Task: estimate the r2SCAN result for tetragonal YPdAs2 (I4/mmm).
Answer: imaginary part of the interband dielectric function at 3 eV 11 and imaginary part of the interband dielectric function at 5 eV 6.6

Task: estimate the r2SCAN result for Pd2TiSi (Cmcm).
Answer: imaginary part of the interband dielectric function at 3 eV 16 and imaginary part of the interband dielectric function at 5 eV 7.0

Q: What does r2SCAN give for orthorhombic MgPt2Al5 (Immm)?
A: The imaginary part of the interband dielectric function at 0.5 eV is 44, the imaginary part of the interband dielectric function at 0.75 eV is 35, the imaginary part of the interband dielectric function at 1 eV is 35, the imaginary part of the interband dielectric function at 1.25 eV is 36, the imaginary part of the interband dielectric function at 1.5 eV is 29 and the imaginary part of the interband dielectric function at 2 eV is 20.

Task: estimate the r2SCAN result for tetragonal ScTiAu4Ga2 (P4/mmm).
Answer: imaginary part of the interband dielectric function at 3 eV 11 and imaginary part of the interband dielectric function at 5 eV 9.6

Q: What does r2SCAN give for monoclinic Mg8Ag2Au (C2/m)?
A: The imaginary part of the interband dielectric function at 3 eV is 6.0 and the imaginary part of the interband dielectric function at 5 eV is 1.4.

Task: estimate the r2SCAN result for tetragonal Ag2Ga2Bi (P4/mbm).
Answer: imaginary part of the interband dielectric function at 3 eV 9.4 and imaginary part of the interband dielectric function at 5 eV 3.2

Task: estimate the r2SCAN result for orthorhombic Sr2Zn3Ge (Fmmm).
Answer: imaginary part of the interband dielectric function at 3 eV 7.2 and imaginary part of the interband dielectric function at 5 eV 4.9

Q: What does r2SCAN give for monoclinic Sr2IrZn2 (C2/m)?
A: The imaginary part of the interband dielectric function at 3 eV is 9.5 and the imaginary part of the interband dielectric function at 5 eV is 3.0.